Simulation summary

Si3P2 (space group P21/m) / r2SCAN, averaged at 300 K / avg. m_h*: 0.67 m₀
YSeI (space group Pmmn) / a calculation of effective masses (r2SCAN on HSE06+D3's structure, without spin-orbit coupling) / avg. m_h*: 0.87 m₀ / electron effective mass for density of states calculations: 1.96 m₀ / m*_e along the lightest axis: 0.72 m₀ / maximum directional electron effective mass: 1.39 m₀ / CB to CB+1 separation ΔE at the CBM k-point: 0.08 eV / valence-band DOS effective mass: 1.38 m₀
double perovskite Sr2InSbO6 / r2SCAN, averaged at 300 K / avg. m_h*: 2.40 m₀
MnWN2 (space group R3m) / r2SCAN, averaged at 300 K / avg. m_h*: 0.95 m₀